Relaxed structures from a DFT study of Sc on Al's site at the threading edge (a-type) dislocation in AlN (P63mc)

They can include metastable forms and reference structures, such as a clean host or a free molecule. Learned potentials proposed many of the starting structures, and made any amorphous part.

The defect in the dipole's cell (Al339N340Sc, charge -1, net moment 1 μB), relaxed in r2SCAN:
680
Lattice="26.4386 0 -0.0002 1.6211 26.9622 -0.0001 0 0 9.9566" pbc="T T T"
Al 19.956 22.048 0.051
N 8.991 9.063 1.824
N 22.212 16.208 1.841
N 23.554 18.999 1.812
N 20.925 19.087 1.813
N 24.183 21.872 1.848
N 18.9 0.191 1.901
N 22.17 0.152 1.901
N 25.481 0.265 1.898
N 2.364 0.428 1.897
N 15.577 0.376 1.901
N 5.681 0.599 1.899
N 12.258 0.575 1.901
N 8.97 0.672 1.901
N 20.555 2.822 1.897
N 23.79 2.83 1.897
N 0.628 2.937 1.897
N 17.311 2.906 1.899
N 3.944 3.104 1.899
N 14.008 3.086 1.902
N 7.303 3.31 1.903
N 10.653 3.306 1.904
N 19 5.522 1.895
N 22.178 5.48 1.893
N 25.366 5.519 1.895
N 2.154 5.645 1.899
N 15.795 5.645 1.901
N 5.45 5.861 1.907
N 12.512 5.866 1.909
N 8.981 6.252 1.935
N 20.658 8.19 1.885
N 23.722 8.181 1.884
N 17.617 8.293 1.886
N 26.777 8.27 1.885
N 3.34 8.458 1.882
N 14.633 8.479 1.884
N 6.218 8.746 1.859
N 11.763 8.758 1.86
N 22.197 10.881 1.874
N 25.184 10.931 1.875
N 19.217 10.963 1.877
N 1.693 11.113 1.878
N 16.282 11.157 1.88
N 4.597 11.365 1.874
N 13.38 11.389 1.875
N 7.492 11.618 1.861
N 10.486 11.625 1.861
N 20.726 13.612 1.863
N 23.682 13.582 1.862
N 17.819 13.838 1.876
N 26.602 13.769 1.871
N 3.068 14.017 1.876
N 14.908 14.055 1.878
N 5.995 14.232 1.873
N 11.982 14.248 1.874
N 8.988 14.31 1.872
N 25.094 16.4 1.857
N 19.342 16.498 1.864
N 1.541 16.676 1.874
N 16.435 16.731 1.877
N 4.481 16.874 1.877
N 13.49 16.902 1.879
N 7.477 16.981 1.878
N 10.494 16.989 1.878
N 26.362 19.326 1.867
N 18.052 19.384 1.873
N 2.88 19.509 1.877
N 5.911 19.629 1.882
N 15.075 19.552 1.88
N 8.977 19.679 1.883
N 12.042 19.652 1.883
N 20.124 21.92 1.862
N 16.891 22.132 1.882
N 27.413 22.052 1.886
N 4.189 22.214 1.888
N 7.376 22.313 1.889
N 10.545 22.334 1.89
N 13.709 22.273 1.89
N 22.149 24.404 1.91
N 18.755 24.635 1.901
N 25.535 24.558 1.898
N 2.42 24.727 1.894
N 15.445 24.834 1.896
N 5.706 24.885 1.894
N 8.957 24.974 1.895
N 12.19 24.958 1.896
Sc 22.348 20.731 2.357
Al 25.844 21.076 2.449
Al 18.921 2 2.477
Al 22.17 1.959 2.476
Al 25.448 2.057 2.477
Al 2.316 2.217 2.478
Al 15.627 2.172 2.478
Al 5.651 2.399 2.478
Al 12.299 2.379 2.478
Al 8.977 2.484 2.478
Al 20.579 4.62 2.479
Al 23.777 4.627 2.479
Al 0.565 4.727 2.48
Al 17.374 4.705 2.48
Al 3.839 4.89 2.483
Al 14.115 4.877 2.483
Al 7.199 5.098 2.502
Al 10.761 5.097 2.503
Al 19.105 7.32 2.482
Al 22.187 7.276 2.481
Al 25.277 7.315 2.482
Al 1.908 7.435 2.485
Al 16.054 7.44 2.485
Al 4.909 7.625 2.487
Al 13.069 7.633 2.488
Al 7.738 7.931 2.494
Al 10.248 7.938 2.496
Al 20.685 9.983 2.479
Al 23.704 9.973 2.479
Al 17.693 10.091 2.481
Al 26.71 10.065 2.481
Al 3.227 10.255 2.48
Al 14.753 10.282 2.481
Al 6.128 10.522 2.477
Al 11.855 10.535 2.478
Al 8.991 10.762 2.476
Al 22.196 12.663 2.474
Al 25.186 12.715 2.475
Al 19.218 12.752 2.477
Al 1.684 12.91 2.477
Al 16.301 12.96 2.478
Al 4.593 13.155 2.478
Al 13.39 13.179 2.478
Al 7.508 13.369 2.481
Al 10.472 13.377 2.481
Al 23.696 15.349 2.468
Al 20.708 15.384 2.47
Al 17.828 15.639 2.477
Al 26.606 15.56 2.472
Al 3.065 15.813 2.476
Al 14.917 15.852 2.478
Al 6.003 16.007 2.48
Al 11.973 16.024 2.481
Al 8.987 16.081 2.481
Al 22.21 17.945 2.454
Al 25.026 18.187 2.455
Al 19.432 18.301 2.48
Al 1.452 18.474 2.472
Al 16.52 18.529 2.478
Al 4.424 18.66 2.476
Al 13.535 18.689 2.478
Al 7.455 18.762 2.478
Al 10.504 18.771 2.478
Al 18.451 21.147 2.46
Al 2.627 21.283 2.465
Al 15.262 21.334 2.471
Al 5.807 21.411 2.472
Al 12.111 21.437 2.474
Al 8.965 21.463 2.475
Al 23.917 23.618 2.464
Al 20.386 23.663 2.476
Al 27.243 23.828 2.466
Al 17.049 23.911 2.473
Al 4.098 23.997 2.471
Al 7.349 24.101 2.474
Al 10.569 24.124 2.475
Al 13.789 24.061 2.474
Al 22.15 26.242 2.473
Al 25.472 26.345 2.474
Al 18.823 26.425 2.477
Al 2.357 26.512 2.474
Al 15.501 26.627 2.475
Al 5.674 26.676 2.474
Al 8.958 26.772 2.475
Al 12.216 26.756 2.475
N 7.706 7.842 4.346
N 10.279 7.845 4.348
N 8.992 10.731 4.333
N 23.698 15.328 4.342
N 20.693 15.355 4.345
N 22.167 17.929 4.318
N 25.049 18.141 4.329
N 18.918 2.022 4.389
N 22.171 1.98 4.388
N 25.45 2.082 4.387
N 2.319 2.248 4.387
N 15.624 2.198 4.389
N 5.657 2.428 4.392
N 12.293 2.407 4.394
N 8.976 2.509 4.393
N 20.581 4.632 4.383
N 23.778 4.641 4.383
N 0.563 4.745 4.384
N 17.376 4.719 4.386
N 3.836 4.912 4.388
N 14.119 4.896 4.39
N 7.216 5.132 4.396
N 10.745 5.13 4.398
N 19.109 7.316 4.375
N 22.187 7.275 4.374
N 25.273 7.314 4.374
N 1.895 7.427 4.372
N 16.068 7.429 4.374
N 4.878 7.601 4.366
N 13.1 7.606 4.368
N 20.682 9.97 4.368
N 23.706 9.962 4.367
N 17.687 10.072 4.369
N 26.716 10.05 4.368
N 3.234 10.234 4.368
N 14.748 10.259 4.37
N 6.133 10.492 4.358
N 11.851 10.504 4.359
N 22.195 12.645 4.358
N 19.204 12.728 4.362
N 25.197 12.696 4.36
N 1.702 12.885 4.365
N 16.287 12.936 4.369
N 4.61 13.131 4.365
N 13.376 13.155 4.366
N 7.518 13.348 4.356
N 10.465 13.355 4.356
N 26.624 15.531 4.357
N 17.818 15.617 4.366
N 3.081 15.789 4.366
N 14.904 15.83 4.369
N 6.014 15.991 4.365
N 11.964 16.007 4.366
N 8.988 16.068 4.365
N 19.423 18.284 4.364
N 1.462 18.451 4.362
N 16.509 18.511 4.37
N 4.429 18.65 4.37
N 13.527 18.678 4.373
N 7.456 18.757 4.372
N 10.5 18.765 4.372
N 22.776 20.612 4.42
N 25.878 21.078 4.386
N 18.332 21.171 4.358
N 2.632 21.29 4.381
N 15.233 21.341 4.38
N 5.807 21.42 4.38
N 12.103 21.443 4.379
N 8.963 21.471 4.379
N 23.882 23.634 4.396
N 20.388 23.669 4.39
N 17.037 23.946 4.389
N 27.242 23.858 4.384
N 4.1 24.022 4.384
N 7.351 24.121 4.384
N 10.567 24.141 4.384
N 13.783 24.082 4.386
N 22.144 26.264 4.394
N 18.82 26.45 4.39
N 25.469 26.367 4.39
N 2.361 26.545 4.386
N 5.678 26.706 4.387
N 15.493 26.66 4.389
N 8.96 26.796 4.388
N 12.213 26.781 4.388
Al 5.436 5.869 4.943
Al 12.527 5.872 4.943
Al 8.985 6.309 4.864
Al 8.991 9.005 4.946
Al 22.199 16.225 4.943
Al 23.53 18.981 4.937
Al 18.897 0.209 4.963
Al 22.169 0.166 4.962
Al 25.477 0.283 4.964
Al 15.578 0.396 4.964
Al 2.362 0.455 4.964
Al 5.682 0.622 4.963
Al 12.257 0.597 4.964
Al 8.97 0.69 4.963
Al 20.556 2.836 4.964
Al 23.79 2.847 4.963
Al 17.311 2.924 4.964
Al 0.626 2.958 4.964
Al 3.941 3.13 4.962
Al 14.01 3.107 4.962
Al 7.303 3.335 4.956
Al 10.654 3.33 4.956
Al 19.005 5.53 4.964
Al 22.179 5.489 4.964
Al 25.361 5.531 4.963
Al 2.143 5.656 4.96
Al 15.807 5.654 4.96
Al 20.659 8.189 4.967
Al 23.721 8.182 4.966
Al 17.622 8.286 4.968
Al 26.773 8.267 4.967
Al 3.333 8.445 4.968
Al 14.641 8.463 4.968
Al 6.221 8.712 4.959
Al 11.76 8.722 4.96
Al 22.196 10.877 4.967
Al 25.188 10.925 4.967
Al 19.212 10.954 4.968
Al 1.701 11.098 4.967
Al 16.276 11.141 4.967
Al 4.609 11.344 4.966
Al 13.371 11.367 4.967
Al 7.504 11.59 4.965
Al 10.476 11.597 4.965
Al 20.719 13.607 4.964
Al 23.683 13.58 4.963
Al 17.813 13.826 4.965
Al 26.612 13.754 4.964
Al 3.082 13.998 4.965
Al 14.898 14.036 4.967
Al 6.007 14.213 4.967
Al 11.971 14.229 4.968
Al 8.989 14.295 4.967
Al 25.092 16.388 4.955
Al 19.355 16.506 4.96
Al 1.544 16.658 4.962
Al 16.436 16.716 4.966
Al 4.486 16.86 4.968
Al 13.487 16.887 4.97
Al 7.479 16.971 4.969
Al 10.493 16.979 4.969
Al 20.975 19.239 4.969
Al 26.332 19.3 4.957
Al 18.075 19.382 4.961
Al 2.865 19.499 4.968
Al 15.083 19.543 4.971
Al 5.906 19.626 4.969
Al 12.044 19.648 4.97
Al 8.976 19.677 4.97
Al 24.107 21.795 4.967
Al 20.001 21.875 5.037
Al 16.859 22.149 4.973
Al 27.397 22.061 4.961
Al 4.181 22.226 4.966
Al 7.373 22.323 4.967
Al 10.543 22.342 4.968
Al 13.703 22.282 4.968
Al 22.138 24.414 4.96
Al 18.759 24.639 4.971
Al 25.514 24.553 4.963
Al 2.412 24.748 4.964
Al 5.704 24.905 4.965
Al 15.444 24.856 4.967
Al 8.957 24.99 4.965
Al 12.19 24.974 4.966
N 6.218 8.745 6.838
N 11.763 8.759 6.838
N 8.991 9.063 6.803
N 7.492 11.618 6.839
N 10.486 11.625 6.839
N 20.728 13.616 6.842
N 23.684 13.579 6.838
N 26.604 13.764 6.85
N 22.218 16.2 6.801
N 25.101 16.389 6.834
N 19.366 16.531 6.85
N 23.598 18.978 6.812
N 26.375 19.316 6.841
N 18.064 19.401 6.848
N 22.168 0.15 6.878
N 18.899 0.197 6.88
N 25.475 0.256 6.877
N 2.362 0.426 6.876
N 15.572 0.385 6.878
N 5.681 0.599 6.878
N 12.256 0.578 6.879
N 8.969 0.673 6.88
N 20.556 2.823 6.875
N 23.79 2.829 6.875
N 0.626 2.934 6.876
N 17.31 2.908 6.878
N 3.943 3.103 6.878
N 14.006 3.089 6.879
N 7.303 3.31 6.881
N 10.653 3.307 6.882
N 19 5.523 6.873
N 22.178 5.48 6.871
N 25.366 5.519 6.873
N 2.154 5.643 6.878
N 15.795 5.646 6.879
N 5.449 5.86 6.886
N 12.511 5.868 6.887
N 8.981 6.252 6.913
N 20.658 8.191 6.863
N 23.722 8.181 6.862
N 17.617 8.294 6.864
N 26.777 8.269 6.863
N 3.34 8.457 6.861
N 14.633 8.48 6.862
N 22.197 10.881 6.852
N 25.185 10.929 6.853
N 19.218 10.965 6.855
N 1.694 11.112 6.856
N 16.284 11.161 6.859
N 4.598 11.365 6.853
N 13.381 11.39 6.853
N 17.826 13.849 6.856
N 3.069 14.016 6.855
N 14.91 14.057 6.856
N 5.995 14.232 6.851
N 11.983 14.248 6.852
N 8.989 14.31 6.85
N 1.544 16.674 6.852
N 16.441 16.735 6.855
N 4.483 16.874 6.855
N 13.493 16.901 6.857
N 7.478 16.981 6.856
N 10.495 16.989 6.857
N 21.024 19.212 6.871
N 2.885 19.509 6.854
N 5.913 19.629 6.86
N 15.079 19.552 6.861
N 8.978 19.679 6.862
N 12.043 19.651 6.862
N 24.082 21.793 6.897
N 20.011 21.978 6.87
N 27.401 22.048 6.867
N 16.865 22.138 6.877
N 4.186 22.214 6.868
N 7.375 22.313 6.868
N 10.542 22.335 6.869
N 13.702 22.275 6.87
N 22.134 24.412 6.884
N 25.513 24.526 6.878
N 2.415 24.722 6.873
N 18.741 24.662 6.879
N 15.44 24.839 6.876
N 5.705 24.884 6.873
N 8.956 24.974 6.874
N 12.188 24.959 6.875
Al 23.699 15.342 7.443
Al 20.716 15.389 7.444
Al 26.612 15.552 7.45
Al 17.844 15.657 7.448
Al 22.229 17.924 7.406
Al 25.062 18.162 7.442
Al 19.484 18.36 7.421
Al 16.536 18.534 7.449
Al 22.635 20.499 7.399
Al 25.849 21.053 7.428
Al 18.441 21.171 7.428
Al 2.624 21.281 7.444
Al 15.252 21.335 7.449
Al 23.86 23.594 7.44
Al 20.366 23.671 7.426
Al 27.234 23.823 7.446
Al 17.049 23.92 7.443
Al 4.096 23.996 7.449
Al 22.146 26.244 7.446
Al 25.462 26.328 7.449
Al 18.817 26.44 7.448
Al 18.921 2.004 7.454
Al 22.17 1.958 7.453
Al 25.445 2.051 7.455
Al 2.315 2.216 7.456
Al 15.624 2.178 7.456
Al 5.651 2.399 7.456
Al 12.298 2.38 7.457
Al 8.976 2.485 7.456
Al 20.58 4.621 7.457
Al 23.777 4.626 7.457
Al 0.565 4.725 7.458
Al 17.373 4.707 7.458
Al 3.838 4.889 7.461
Al 14.114 4.879 7.461
Al 7.199 5.098 7.481
Al 10.76 5.098 7.481
Al 19.105 7.32 7.46
Al 22.187 7.276 7.459
Al 25.277 7.314 7.46
Al 1.908 7.434 7.463
Al 16.054 7.442 7.463
Al 4.909 7.625 7.466
Al 13.069 7.634 7.466
Al 7.738 7.931 7.472
Al 10.249 7.939 7.474
Al 20.685 9.984 7.457
Al 23.704 9.972 7.457
Al 17.694 10.093 7.459
Al 26.71 10.064 7.459
Al 3.228 10.254 7.459
Al 14.754 10.284 7.458
Al 6.128 10.521 7.456
Al 11.855 10.536 7.456
Al 8.991 10.762 7.454
Al 22.197 12.663 7.45
Al 25.187 12.712 7.453
Al 19.22 12.755 7.454
Al 1.686 12.907 7.455
Al 16.306 12.966 7.455
Al 4.594 13.154 7.456
Al 13.392 13.181 7.456
Al 7.509 13.369 7.459
Al 10.473 13.377 7.459
Al 3.068 15.811 7.454
Al 14.923 15.855 7.455
Al 6.004 16.007 7.458
Al 11.975 16.024 7.458
Al 8.989 16.081 7.459
Al 1.464 18.471 7.45
Al 4.428 18.66 7.455
Al 13.539 18.688 7.456
Al 7.456 18.762 7.456
Al 10.505 18.77 7.457
Al 5.806 21.411 7.451
Al 12.108 21.437 7.454
Al 8.964 21.463 7.453
Al 7.348 24.101 7.452
Al 10.568 24.124 7.453
Al 13.788 24.063 7.451
Al 2.355 26.508 7.452
Al 15.499 26.631 7.452
Al 5.673 26.675 7.453
Al 8.958 26.772 7.453
Al 12.216 26.757 7.453
N 4.878 7.601 9.344
N 13.1 7.606 9.346
N 7.706 7.842 9.325
N 10.279 7.846 9.326
N 20.682 9.97 9.346
N 23.707 9.96 9.345
N 26.717 10.048 9.346
N 17.686 10.072 9.347
N 3.235 10.234 9.346
N 14.748 10.259 9.348
N 6.133 10.492 9.336
N 11.851 10.505 9.337
N 8.992 10.731 9.311
N 22.196 12.641 9.336
N 19.203 12.726 9.339
N 25.202 12.689 9.337
N 1.703 12.885 9.344
N 16.287 12.937 9.346
N 4.61 13.131 9.343
N 13.376 13.156 9.344
N 7.518 13.348 9.334
N 10.465 13.355 9.334
N 20.698 15.348 9.323
N 23.711 15.309 9.319
N 26.625 15.531 9.335
N 17.818 15.618 9.338
N 3.082 15.79 9.344
N 14.905 15.831 9.346
N 6.014 15.991 9.343
N 11.965 16.007 9.344
N 8.988 16.068 9.343
N 22.225 17.858 9.265
N 25.054 18.143 9.312
N 19.433 18.286 9.309
N 1.461 18.451 9.341
N 16.524 18.513 9.346
N 4.429 18.65 9.348
N 25.849 21.063 9.35
N 18.918 2.029 9.367
N 22.173 1.984 9.365
N 25.449 2.082 9.364
N 2.319 2.247 9.365
N 15.621 2.205 9.368
N 5.657 2.428 9.371
N 12.293 2.407 9.372
N 8.977 2.508 9.372
N 20.581 4.634 9.361
N 23.778 4.642 9.361
N 0.563 4.745 9.362
N 17.376 4.721 9.364
N 3.836 4.912 9.367
N 14.117 4.898 9.369
N 7.216 5.132 9.374
N 10.744 5.13 9.376
N 19.109 7.316 9.353
N 22.187 7.276 9.352
N 25.274 7.314 9.352
N 1.896 7.427 9.35
N 16.068 7.429 9.352
N 13.533 18.678 9.351
N 7.457 18.757 9.35
N 10.503 18.765 9.351
N 22.621 20.601 9.366
N 18.429 21.157 9.363
N 2.622 21.289 9.358
N 15.257 21.337 9.36
N 5.806 21.42 9.358
N 12.111 21.442 9.359
N 8.965 21.471 9.358
N 23.862 23.644 9.361
N 20.384 23.737 9.364
N 17.049 23.944 9.365
N 27.235 23.854 9.362
N 4.098 24.021 9.362
N 7.35 24.12 9.362
N 10.569 24.14 9.362
N 13.788 24.08 9.364
N 22.146 26.279 9.372
N 25.467 26.366 9.364
N 2.359 26.542 9.364
N 18.815 26.475 9.367
N 5.678 26.705 9.366
N 15.495 26.659 9.368
N 8.96 26.795 9.366
N 12.214 26.78 9.367
Al 8.985 6.308 9.842
Al 18.898 0.219 9.941
Al 22.172 0.173 9.94
Al 25.476 0.283 9.941
Al 15.574 0.407 9.944
Al 2.362 0.454 9.942
Al 5.682 0.621 9.942
Al 12.257 0.596 9.942
Al 8.971 0.69 9.941
Al 20.557 2.839 9.942
Al 23.792 2.848 9.942
Al 17.311 2.927 9.942
Al 0.626 2.958 9.941
Al 3.941 3.129 9.94
Al 14.008 3.11 9.941
Al 7.303 3.335 9.934
Al 10.654 3.33 9.935
Al 19.005 5.531 9.942
Al 22.179 5.49 9.942
Al 25.362 5.531 9.941
Al 2.143 5.656 9.938
Al 15.806 5.654 9.938
Al 5.436 5.869 9.921
Al 12.526 5.873 9.921
Al 20.659 8.189 9.945
Al 23.721 8.181 9.945
Al 17.621 8.286 9.946
Al 26.774 8.266 9.945
Al 3.333 8.444 9.946
Al 14.641 8.464 9.946
Al 6.221 8.712 9.938
Al 11.76 8.723 9.938
Al 8.991 9.005 9.924
Al 22.196 10.873 9.945
Al 25.19 10.921 9.946
Al 19.211 10.952 9.946
Al 1.702 11.098 9.945
Al 16.275 11.141 9.945
Al 4.609 11.344 9.944
Al 13.371 11.367 9.945
Al 7.504 11.591 9.943
Al 10.476 11.597 9.943
Al 20.719 13.598 9.943
Al 23.689 13.566 9.943
Al 17.812 13.825 9.941
Al 26.613 13.753 9.942
Al 3.082 13.998 9.944
Al 14.898 14.036 9.945
Al 6.007 14.214 9.946
Al 11.971 14.229 9.946
Al 8.989 14.295 9.945
Al 22.215 16.182 9.94
Al 25.093 16.384 9.938
Al 19.352 16.489 9.933
Al 1.545 16.657 9.942
Al 16.437 16.714 9.944
Al 4.486 16.86 9.947
Al 13.488 16.886 9.948
Al 7.479 16.971 9.947
Al 10.493 16.979 9.948
Al 21.003 19.019 9.941
Al 23.527 18.965 9.925
Al 26.332 19.298 9.945
Al 2.864 19.499 9.948
Al 15.09 19.539 9.949
Al 5.905 19.626 9.948
Al 12.047 19.647 9.949
Al 8.977 19.677 9.948
Al 24.087 21.812 9.918
Al 16.883 22.145 9.946
Al 27.383 22.057 9.941
Al 4.177 22.225 9.944
Al 7.373 22.323 9.945
Al 10.547 22.342 9.946
Al 13.715 22.279 9.947
Al 22.15 24.442 9.94
Al 25.51 24.554 9.939
Al 2.409 24.746 9.942
Al 18.744 24.684 9.946
Al 5.704 24.904 9.943
Al 15.447 24.854 9.944
Al 8.958 24.989 9.944
Al 12.193 24.972 9.944
Al 18.086 19.363 9.954
